DFT results

At the hybrid DFT (HSE06) level, KNaNb2O6 (Pm) shows a calculated band gap of 3.36 eV.
According to optB88-vdW, HfS₂Se₂Zr (Cm, #8) (+3% axial strain in the [010] direction) has a lowest optical phonon at the zone centre (negative if imaginary) of 60.21 cm⁻¹.
According to DFT (r2SCAN), ordered Si₀.₆₂₅Ge₀.₃₇₅ (Cm, #8) has a mean distance from Si to its 4 nearest neighbours of 2.385 Å and a mean distance from Ge to its 4 nearest neighbours of 2.397 Å.
At the DFT (PBEsol) level, AuCa₃Pd₂ (P4/mmm, #123) shows an energy of formation of -0.67 eV per atom.
According to DFT (r2SCAN), ordered InAs₀.₇₅Sb₀.₂₅ (R3m, #160) has a lattice constant a of 4.399 Å, a lattice constant c of 43.16 Å, a density of 5.549 g/cm³ and a mean distance to the nearest neighbour of 2.665 Å.
At the DFT (PBEsol) level, Ga₂SnTe₄ (C2/m, #12) shows a volume of 28.9 Å³ per atom.
At the PET-OMAD-S (machine-learned potential) level, Al5Bi2AsSb2 (R3m) shows a lowest optical phonon at the zone centre (negative if imaginary) of 29.38 cm⁻¹.
According to PET-OMAD-S (machine-learned potential), MgLaCu2 (Fm-3m) (+2.4% biaxial strain in the (111) plane) has an energy relative to the unstrained cell of 2.679 meV/atom and a mean in-plane stress, positive in tension of 1.403 GPa.
According to MS2, Al₂GaN₃ (I4̄m2, #119) (-3% isotropic strain within the (001) plane) has a mean electron mass of 0.38 electron masses.
According to HSE12s+SOC, CuLi (Pm3̄m, #221) (in the PdLi lattice) has a calculated band gap of 0.00 eV.
At the r²SCAN+rVV10 level, AlInO₆Y₂ (Cm, #8) (-3% (100) biaxial strain, out-of-plane dimension fixed) shows a calculated band gap of 3.67 eV.
According to PET-MAD-S 1.6 (machine-learned potential), As₂CuPdSr₂ (P6̄m2, #187) has an elastic constant C44 of 32.86 GPa, a Poisson's ratio (Hill average) of 0.271, a longitudinal speed of sound in a polycrystal of 4.314 km/s, a transverse speed of sound in a polycrystal of 2.418 km/s and an elastic Debye temperature of 281.5 K.
At the TASK level, AsHgSb (R3m, #160) shows a calculated band gap of 0.00 eV.
At the rVV10 level, C2HgN2Te2 (P21/c) shows an energy of formation of 0.42 eV per atom.
At the MS1 level, Pb₂SSe₂Sn (P3̄m1, #164) shows a calculated band gap of 0.19 eV.
At the HSE03 level, Cr₂V (Fd3̄m, #227) shows a density of states within about 0.4 eV of the Fermi level of 0.866 states/eV per atom and a highest zone-centre vibration of the computed cell of 469.7 cm⁻¹.